| crystal | functional | remark | surface reaction energy ΔE, each adsorbate in its own cell [eV] |
|---|---|---|---|
| the reaction Rh(cyclo[C(CH2)CHCHCHCH])* → Rh* + cyclo[C(CH2)CHCHCHCH]* on Rh(100) | r2SCAN+rVV10//rev-vdW-DF2 | this method puts whole depositions too far uphill; an adsorbate's ring lies on the surface, and has nearly left its metal | -0.03 |